* YAuS2 [P2/m]: vdW-DF2 (remark: doubtful: it relaxed to a cell whose proportions differ from the given one's by over 8%) volume 26.1 Å³ per atom
* Zn2OS [Pmmn]: r2SCAN+rVV10 volume 13.4 Å³ per atom
* rhombohedral ScFClI [#160]: HSE06+D3(BJ) volume 21.0 Å³ per atom
* ScIn2AlN4 [R3m]: MACE-MPA-0 (machine-learned potential) volume 11.5 Å³ per atom
* trigonal Hf2TiSiC4 [#156], at 4 gigapascals: SevenNet-l3i5 (machine-learned potential) (remark: doubtful: it relaxed to a cell whose proportions differ from the given one's by over 8%) volume 13.3 Å³ per atom
* Ca2PtBi3 [R32]: DFT-HSE06 volume 29.2 Å³ per atom
* HgCd4SSe4 [R3m]: HSE12s volume 28.3 Å³ per atom
* BeIn2SnAs2P2 [C2], at 2 GPa: DFT-HSE06 volume 23.2 Å³ per atom
* orthorhombic TiMoCo2 [#65]: LAK volume 13.3 Å³ per atom
* Ga3AlP3Sb [Amm2]: GFN1-xTB (tight binding) volume 23.4 Å³ per atom
* Ca4Po3Te [Pm-3m], +3.6% biaxial strain in the (001) plane: PET-MAD-S 1.6 (machine-learned potential) volume 36.1 Å³ per atom
* Co4AlSi3 [Im-3m]: r2SCAN+rVV10 volume 10.6 Å³ per atom